DFT results

Crystal & Method & Remark & Distance to the nearest Nb atom (at its lowest site) [Å] & Height above the clean surface's outermost atom (at its lowest site) [Å] & Bader charge (at its lowest site) [e] & Magnitude of its Hirshfeld spin moment (at its lowest site) [μB] \\
\hline
a single W adatom on two layers of pseudomorphic Nb on Mo(110) & r2SCAN+rVV10 & the added element's arrangement is assumed & 2.45 & 1.73 & -0.56 & 0.00 \\